DFT (PBEsol) run on ordered In0.625Al0.25Ga0.125Te (space group C2, monoclinic) finished: theoretical electronic band gap = 0.24 eV